Calculated properties

According to r2SCAN, a Ge dangling bond (backed by two Si and one Ge) with added Cl near the interface of SiO2 on relaxed Si0.5Ge0.5(001) (0.9 Å into the Si0.5Ge0.5 from interface 1) (remark: one site in one model; the site was built around H, so may be tight; a lower structure may be missing; not checked against measurements) has a passivation reaction energy (negative if exothermic) exchanging atoms with Cl2 molecules (Fermi level at mid-gap of Si0.5Ge0.5) of -2.00 eV and a passivation reaction energy (negative if exothermic) from HCl, releasing 1/2 H2 (Fermi level at mid-gap of Si0.5Ge0.5) of -1.03 eV.

According to HISS, a C dangling bond (backed by three Si, a C adatom over a second-layer C) with added Cl near the interface of SiO2 on the polar faces of 4H-SiC (0.4 Å from interface 1 on the amorphous SiO2 side, Si-face (0001) 4H-SiC/SiO2 interface) (remark: one site in one model; the site was built around H, so may be tight; a lower structure may be missing; not checked against measurements) has a passivation reaction energy (negative if exothermic) exchanging atoms with Cl2 molecules (Fermi level at mid-gap of 4H-SiC) of -0.64 eV and a passivation reaction energy (negative if exothermic) from HCl, releasing 1/2 H2 (Fermi level at mid-gap of 4H-SiC) of 0.38 eV.